[EAM (force field)] trigonal Fe3Co4Pt3 (P3m1, No. 156): K0 = 180 GPa
[MACE-MPA-0 (machine-learned potential)] trigonal RuAl5 (P-3m1, No. 164): K0 = 92 GPa
[r2SCAN meta-GGA] cubic ZrCu4Zn (F-43m, No. 216): K0 = 148 GPa
[r2SCAN meta-GGA] hexagonal CaAu5 (P6/mmm, No. 191): K0 = 112 GPa
[DFT (PBEsol)] cubic CuTi (Pm-3m, No. 221), constrained to the CuHf lattice: K0 = 70 GPa
[MACE-MPA-0 (machine-learned potential)] monoclinic Ru2GeSi (P21, No. 4): K0 = 166 GPa
[HISS] monoclinic K2Li2HfS4 (C2/m, No. 12): K0 = 41 GPa
[SevenNet-0 (machine-learned potential)] trigonal SrPdPO6 (P312, No. 149): K0 = 100 GPa
[PET-OMAD-S (machine-learned potential)] BeHg3S2Se2 (R3m): K0 = 56 GPa
[DFT (PBEsol)] rhombohedral CrB3 (R-3m, No. 166), constrained to the MoB3 lattice: K0 = 142 GPa
[CHGNet 0.3.0 (machine-learned potential)] AlB2-type niobium diboride (P6/mmm, No. 191): K0 = 289 GPa
[SevenNet-l3i5 (machine-learned potential)] rhombohedral LiRuS3 (R-3, No. 148): K0 = 47 GPa
[SevenNet-0 (machine-learned potential)] HfZr3SnO10 (R3m): K0 = 223 GPa
[BLYP+D3(BJ)] hexagonal Ga2TeSe (P-6m2, No. 187) (remark: doubtful: it relaxed to a cell whose proportions differ from the given one's by over 8%): K0 = 39 GPa
[PET-OMat-S (machine-learned potential)] rhombohedral Ru3AlCo3 (R3m, No. 160) (remark: not the ground state): K0 = 205 GPa
[DFT (PBEsol)] BiAgSe2 (P-421m): K0 = 52 GPa
[PET-MAD-S 1.6+D3(BJ) (machine-learned potential)] triclinic IAtCl2 (P-1, No. 2): K0 = 11 GPa
[PET-OMat-S+D3(BJ) (machine-learned potential)] In2TeSe (P-6m2): K0 = 26 GPa
[CHGNet 0.3.0 (machine-learned potential)] monoclinic MgZnMo2O8 (P2, No. 3): K0 = 107 GPa
[HSE06 hybrid DFT] CsHSb2MoO9 (P21/c) (remark: doubtful: the cell isn't fully relaxed): K0 = 32 GPa
[SevenNet-0 (machine-learned potential)] rhombohedral ScCuSe2 (R-3m, No. 166): K0 = 53 GPa
[DFT (PBEsol)] tetragonal SrAg6Si2 (P4/mmm, No. 123), constrained to the CaAg6Si2 lattice: K0 = 110 GPa
[HSE06 hybrid DFT] GaNbO4 (Cmmm): K0 = 210 GPa
[PET-OMat-S (machine-learned potential)] hexagonal Lu4InGaN2 (P-6m2, No. 187): K0 = 93 GPa